Simulation summary

Compound & Space group & System & Functional & Result \\
\hline
YInN$_2$ & P4/mmm, tetragonal & (110) surface, 7.2 Å thick & DFT (PBEsol) & mean distance to the closest neighbouring atom 2.321 Å; distance between the top and bottom atomic planes of the slab 4.757 Å; shortest nearest-neighbor distance 2.281 Å \\
hcp Pb & P6$_3$/mmc, hexagonal & (0001) surface, 14.6 Å thick & DFT (PBEsol) & mean distance to the closest neighbouring atom 3.424 Å; distance between the top and bottom atomic planes of the slab 11.49 Å; shortest nearest-neighbor distance 3.420 Å \\
NiAl & P2$_1$3, cubic & (001) surface, 11.6 Å thick & DFT (PBE) & mean distance to the closest neighbouring atom 2.415 Å; distance between the top and bottom atomic planes of the slab 9.972 Å; shortest nearest-neighbor distance 2.373 Å \\
rammelsbergite (NiAs$_2$) & Pnnm, orthorhombic & (100) surface, 7.1 Å thick & DFT (PBEsol) & mean distance to the closest neighbouring atom 2.276 Å; distance between the top and bottom atomic planes of the slab 6.605 Å; shortest nearest-neighbor distance 2.247 Å \\
Ge$_2$Sc$_2$Se$_5$ & P$\bar{3}$m1, trigonal & atomically thin sheet, 1-layer-thick film & rev-vdW-DF2 & mean distance to the closest neighbouring atom 2.717 Å; z$_{max}$ − z$_{min}$ of the atomic positions 12.82 Å; lattice parameter a 3.912 Å \\
rock-salt RbF & Fm-3m & (001) surface, 17.2 Å film & DFT (r2SCAN) & mean distance to the closest neighbouring atom 2.789 Å; distance between the top and bottom atomic planes of the slab 14.07 Å; shortest nearest-neighbor distance 2.767 Å \\
YInCl2 & R3m & sheet, 1 layer & PBE+D3(BJ) & mean distance to the closest neighbouring atom 2.749 Å; z$_{max}$ − z$_{min}$ of the atomic positions 6.070 Å; lattice parameter a 3.612 Å \\
Li$_2$Mg & Cmcm, orthorhombic & (100) surface, 7.3 Å thick & DFT (PBE) & mean distance to the closest neighbouring atom 2.820 Å; distance between the top and bottom atomic planes of the slab 4.967 Å; shortest nearest-neighbor distance 2.727 Å \\
In$_2$CO & R3m, rhombohedral & (11$\bar{2}$0) surface, 5.5 Å thick & DFT (PBE) & mean distance to the closest neighbouring atom 2.140 Å; distance between the top and bottom atomic planes of the slab 4.224 Å; shortest nearest-neighbor distance 2.092 Å \\
WGeSi & Cmcm, orthorhombic & (001) surface, 11.5 Å thick & DFT (PBEsol) & mean distance to the closest neighbouring atom 2.561 Å; distance between the top and bottom atomic planes of the slab 9.706 Å; shortest nearest-neighbor distance 2.502 Å \\
MgYGa & P$\bar{6}$2m, hexagonal & (10$\bar{1}$0) surface, 12.3 Å thick & DFT-LDA & mean distance to the closest neighbouring atom 2.808 Å; distance between the top and bottom atomic planes of the slab 11.11 Å; shortest nearest-neighbor distance 2.711 Å \\
SnSSe & P2/m & sheet, 2 layers & PBE+D3(BJ) & mean distance to the closest neighbouring atom 2.636 Å; z$_{max}$ − z$_{min}$ of the atomic positions 9.189 Å; average interlayer distance d 5.940 Å \\
B20 RuGe & - & (001) surface, 9.7 Å thick & DFT (PBEsol) & mean distance to the closest neighbouring atom 2.454 Å; distance between the top and bottom atomic planes of the slab 8.051 Å; shortest nearest-neighbor distance 2.435 Å \\
PtCu5 & P-3m1 & (10-10) surface, 6.8 Å film & DFT (PBEsol) & mean distance to the closest neighbouring atom 2.474 Å; distance between the top and bottom atomic planes of the slab 5.652 Å; shortest nearest-neighbor distance 2.436 Å \\
In$_4$AlP$_4$Sb & I$\bar{4}$, tetragonal & (100) surface, 18.7 Å thick & DFT (PBEsol) & mean distance to the closest neighbouring atom 2.491 Å; distance between the top and bottom atomic planes of the slab 17.93 Å; shortest nearest-neighbor distance 2.269 Å \\
Au$_2$O$_3$ & Fdd2, orthorhombic & (010) surface, 6.5 Å thick & DFT (PBE) & mean distance to the closest neighbouring atom 1.982 Å; distance between the top and bottom atomic planes of the slab 5.243 Å; shortest nearest-neighbor distance 1.960 Å \\
β-Zn$_2$V$_2$O$_7$ & - & (110) surface, 10.1 Å thick & DFT (r2SCAN) & mean distance to the closest neighbouring atom 1.770 Å; distance between the top and bottom atomic planes of the slab 9.384 Å; shortest nearest-neighbor distance 1.705 Å \\
RuO2 & P42/mnm & (001) surface, 6.2 Å film & DFT (r2SCAN) & mean distance to the closest neighbouring atom 1.861 Å; distance between the top and bottom atomic planes of the slab 4.571 Å; shortest nearest-neighbor distance 1.826 Å \\
AgCuSn & I4/mmm, tetragonal & (001) surface, 6.3 Å thick & DFT (r2SCAN) & mean distance to the closest neighbouring atom 2.687 Å; distance between the top and bottom atomic planes of the slab 3.504 Å; shortest nearest-neighbor distance 2.666 Å \\
ordered Sc$_{0.5}$In$_{0.5}$N & P4/mmm, tetragonal & (110) surface, 9.1 Å thick & DFT (PBEsol) & mean distance to the closest neighbouring atom 2.212 Å; distance between the top and bottom atomic planes of the slab 6.934 Å; shortest nearest-neighbor distance 2.140 Å \\
Heusler ScCu2In & Fm-3m & (110) surface, 4.5 Å film & DFT (PBE) & mean distance to the closest neighbouring atom 2.740 Å; distance between the top and bottom atomic planes of the slab 2.632 Å; shortest nearest-neighbor distance 2.691 Å \\
ordered NiGe$_{0.5}$Si$_{0.5}$ & Pmc2$_1$, orthorhombic & (010) surface, 5.6 Å thick & DFT (PBEsol) & mean distance to the closest neighbouring atom 2.260 Å; distance between the top and bottom atomic planes of the slab 4.154 Å; shortest nearest-neighbor distance 2.218 Å \\
GaAlNAs & P3m1, trigonal & (11$\bar{2}$0) surface, 5.3 Å thick & DFT (PBEsol) & mean distance to the closest neighbouring atom 2.004 Å; distance between the top and bottom atomic planes of the slab 4.536 Å; shortest nearest-neighbor distance 1.810 Å \\
TiMo & Cmmm, orthorhombic & (010) surface, 9.3 Å thick & DFT (PBE) & mean distance to the closest neighbouring atom 2.677 Å; distance between the top and bottom atomic planes of the slab 6.973 Å; shortest nearest-neighbor distance 2.675 Å \\
zinc-blende GaP & - & (110) surface, 13.5 Å thick & DFT (PBEsol) & mean distance to the closest neighbouring atom 2.339 Å; distance between the top and bottom atomic planes of the slab 11.96 Å; shortest nearest-neighbor distance 2.318 Å \\
trigonal LiNbO$_3$ & - & (11$\bar{2}$0) surface, 7.8 Å thick & DFT (PBE) & mean distance to the closest neighbouring atom 1.879 Å; distance between the top and bottom atomic planes of the slab 8.141 Å; shortest nearest-neighbor distance 1.767 Å \\
Co$_3$Au & Pm$\bar{3}$m, cubic & (111) surface, 8.4 Å thick & DFT (PBEsol) & mean distance to the closest neighbouring atom 2.444 Å; distance between the top and bottom atomic planes of the slab 6.586 Å; shortest nearest-neighbor distance 2.382 Å \\
Ta$_2$MoSi$_6$ & C222, orthorhombic & (001) surface, 19.6 Å thick & DFT (PBEsol) & mean distance to the closest neighbouring atom 2.543 Å; distance between the top and bottom atomic planes of the slab 17.47 Å; shortest nearest-neighbor distance 2.512 Å \\
ZrWN$_2$ & P$\bar{6}$m2, hexagonal & (11$\bar{2}$0) surface, 5.5 Å thick & DFT (PBEsol) & mean distance to the closest neighbouring atom 2.097 Å; distance between the top and bottom atomic planes of the slab 4.324 Å; shortest nearest-neighbor distance 2.032 Å \\
AlGa$_5$P$_6$ & Cm, monoclinic & (010) surface, 5.8 Å thick & DFT (PBE) & mean distance to the closest neighbouring atom 2.360 Å; distance between the top and bottom atomic planes of the slab 4.309 Å; shortest nearest-neighbor distance 2.342 Å \\
ordered In$_{0.5}$Ga$_{0.5}$Se & R3m, rhombohedral & atomically thin sheet, 3L & PBE+D3(BJ) & mean distance to the closest neighbouring atom 2.571 Å; z$_{max}$ − z$_{min}$ of the atomic positions 21.37 Å; average interlayer distance d 8.127 Å \\
rock-salt ScSe & Fm$\bar{3}$m, cubic & (001) surface, 5.4 Å thick & DFT (PBEsol) & mean distance to the closest neighbouring atom 2.683 Å; distance between the top and bottom atomic planes of the slab 3.287 Å; shortest nearest-neighbor distance 2.683 Å \\